Computed values

compound  symmetry  system  method  result
anatase TiO₂  I4₁/amd  biaxial ε∥ = +2%, (001) plane  Buckingham (force field)  strain-induced change in total energy 11.53 meV/atom; average in-plane normal stress (+ tensile, − compressive) 7.917 GPa
Ge₃SeTe₂  Pmmn  under uniaxial strain of +2.4% in the [100] direction  BEEF-vdW  strain-induced change in total energy 3.044 meV/atom; σ (uniaxial, tension positive) 1.492 GPa
TiPt₂S₂Se₄  Cm  +3% [100]/[010] shear strain  r2SCAN+D3(BJ)  strain-induced change in total energy 2.696 meV/atom; tangential stress 1.389 GPa
Cs₂AgCuBr₆  I4/mmm  biaxial ε∥ = +2%, (001) plane  PET-MAD-S 1.6+D3(BJ) (machine-learned potential)  strain-induced change in total energy 4.311 meV/atom; average in-plane normal stress (+ tensile, − compressive) 1.030 GPa
InGeP  P3m1  biaxial ε∥ = +1.5%, (0001) plane  r2SCAN  strain-induced change in total energy 4.695 meV/atom; average in-plane normal stress (+ tensile, − compressive) 2.075 GPa
Ga2PAs  Cm  +3% biaxial strain in the (010) plane  r2SCAN  strain-induced change in total energy 20.55 meV/atom; average in-plane normal stress (+ tensile, − compressive) 4.902 GPa
Co₂GaGe  Fm-3m  under uniaxial strain of +2.25% in the [111] direction  PET-OMat-S (machine-learned potential)  strain-induced change in total energy 2.307 meV/atom; σ (uniaxial, tension positive) 2.520 GPa
low quartz (SiO₂)  -  +1.2% [11-20]/[0001] shear strain  non-SCC DFTB (tight binding)  strain-induced change in total energy 0.261 meV/atom; tangential stress 0.562 GPa
Zr4Rh4SbAs3  P-43m  -2.25% uniaxial strain along [001]  PET-OMAD-S (machine-learned potential)  strain-induced change in total energy 3.960 meV/atom; σ (uniaxial, tension positive) -3.122 GPa
rutile IrO₂  -  +3.38% [100]/[001] shear strain  PET-OMAD-S (machine-learned potential)  strain-induced change in total energy 4.313 meV/atom; tangential stress 3.871 GPa
Sr₆Pt₂Au  P-31m  biaxial ε∥ = -1.2%, (0001) plane  MS-PBEl  strain-induced change in total energy 1.748 meV/atom; average in-plane normal stress (+ tensile, − compressive) -0.549 GPa
Ti₃Nb  Pmmn  +2.25% [100]/[010] shear strain  PET-OMat-S (machine-learned potential)  strain-induced change in total energy 0.617 meV/atom; tangential stress 0.477 GPa